[WC] HfZrLiZn (No. 99): mean density of states in a window of roughly ±0.2 eV centred on EF = 0.978 states/eV per atom, mean magnitude of the group velocity on the Fermi surface = 2.383 10⁵ m/s
[r2SCAN-L] Sr2Pt2GaGe (No. 99): mean density of states in a window of roughly ±0.2 eV centred on EF = 0.686 states/eV per atom
[DFT-PBEsol] Ta2HfW5 (Pmm2): mean density of states in a window of roughly ±0.2 eV centred on EF = 0.882 states/eV per atom, modulus of rigidity (Hill average) = 78.77 GPa, Hill-averaged Young's modulus = 214.1 GPa, polycrystalline Poisson's ratio ν (Hill average) = 0.359, longitudinal sound velocity vl (polycrystalline) = 4.467 km/s, transverse elastic wave velocity in the polycrystal = 2.096 km/s
[DFT-r2SCAN] L12 CoPt3 (remark: doubtful): mean density of states in a window of roughly ±0.2 eV centred on EF = 0.798 states/eV per atom, mean magnitude of the group velocity on the Fermi surface = 4.163 10⁵ m/s, spin polarisation near the Fermi level = -12.87 %
[DFT (LDA)] full-Heusler MnCo2Al (remark: doubtful: the average over energy may be far from the value at the Fermi level itself, and can even change the other way): mean density of states in a window of roughly ±0.2 eV centred on EF = 0.500 states/eV per atom
[DFT (LDA)] Ta5W (No. 12): mean density of states in a window of roughly ±0.2 eV centred on EF = 1.071 states/eV per atom
[DFT-HSE06] ScNb2B4 (No. 71): mean density of states in a window of roughly ±0.2 eV centred on EF = 0.195 states/eV per atom
[vdW-DF3-opt1] Ni3Sn (P63/mmc), +1.6% biaxial strain in the (0001) plane: mean density of states in a window of roughly ±0.2 eV centred on EF = 0.627 states/eV per atom, strain energy = 5.796 meV atom⁻¹, average in-plane normal stress (+ tensile, − compressive) = 4.665 GPa